First-principles data

When a KF(100)/CaF2(110) junction is calculated with r2SCAN+rVV10 with HSE06 band edges, the VBO (film − the substrate) is -0.180 eV and the CBO (film − the substrate) is -1.27 eV. We ran r2SCAN+rVV10 on Gd3NbO7(010)/tetragonal ZrO2(001) and found that its ideal work of separation is 1.85 J m-2, its minimum interfacial distance is 2.10 Å and its interface dipole potential is 0.232 eV. When BeO(11-20)/MgB4(101), lattice match 2 is calculated with r2SCAN+rVV10, the ideal work of separation is 1.46 J m-2, the minimum interfacial distance is 1.60 Å and the interface dipole potential is 0.0729 eV. We ran r2SCAN+rVV10 with HSE06 band edges on Nb(110) on LiF(100) (remark: this method failed a lab check: a barrier's change between two metals on one substrate) and found that its E_c − E_F at the interface is 4.91 eV and its E_F − E_v at the interface is 6.94 eV. We ran r2SCAN+rVV10 on PbBr2(101)/Pd3P2S8(0001) and found that its ideal work of separation is 0.144 J m-2, its minimum interfacial distance is 3.17 Å and its interface dipole potential is 0.195 eV. When a BaMgF4(010)/InGaO3(11-20) junction is calculated with r2SCAN+rVV10 with HSE06 band edges, the VBO (film − the substrate) is -2.95 eV and the CBO (film − the substrate) is 3.21 eV. We ran r2SCAN on Hf6BSb2(10-10) (space group P-62m) and found that its work function Φ is 4.05 eV. When Ti(0001) on La2O3(0001) (A-type sesquioxide structure) is calculated with r2SCAN+rVV10 (remark: this method failed a lab check: a work of adhesion's change between two substrates), the ideal work of separation is 2.14 J m-2, the work of adhesion (lesser of the work of separation and twice the metal surface energy) is 2.14 J m-2 and the wetting angle θ is 96.4 deg. When TaNiB(30-31) (space group P-62m) (no spin) is calculated with r2SCAN, the E_surf is 3.31 J m-2. When Pt3Te4(0001) on LiH(100) is calculated with r2SCAN+rVV10 with HSE06 band edges (remark: this method failed a lab check: a barrier's change between two metals on one substrate), the E_c − E_F at the interface is 3.14 eV and the E_F − E_v at the interface is 0.826 eV. We ran r2SCAN+rVV10 on SrTiO3(100)/SrMnO3(100) and found that its ideal work of separation is 3.47 J m-2, its minimum interfacial distance is 1.89 Å and its interface dipole potential is -3.80 eV. We ran r2SCAN+rVV10 on Al(110)/In2O3(110), lattice match 2 and found that its minimum interfacial distance is 1.75 Å and its interface dipole potential is 0.211 eV.